amorphous HfO2 with 6.7 OH/nm², reaction O-H* + HfCp(NMe2)3 → O-Hf(C5H5)(NMe2)2* + HNMe2 (HfCp(NMe2)3 = (cyclopentadienyl)tris(dimethylamido)hafnium) at a full inhibitor layer of iodoethane (bound by EtI → C2H5* + I*; 1.7 per nm²), supercell area of 1.19 nm² by rev-vdW-DF2//r2SCAN+rVV10 (remark: not checked against measurements; from a constrained structure, not a true saddle; one patch of a glass that a learned potential made) => transition-state level, with the zero of energy at the separated reactants -0.09 eV, transition-state energy relative to the adsorbed state 0.84 eV, inhibitor-induced shift in transition-state energy (inhibited minus uninhibited surface, each at its best site) 1.31 eV
4H-SiC (space group P63mc), N on C's site next to a vacancy of C, 4H polytype, charge 0, spin 1/2, on the hexagonal site of C and the quasi-cubic site of C, about Cs symmetry, nucleus: Si with 3 C at 1.88 to 1.92 Å and 1 Si at 2.63 Å, with the most spin, mean of 2 alike by DD-PBE0 on HSE06 geometries => integrated spin magnetization in the atom's Voronoi volume 0.219 electrons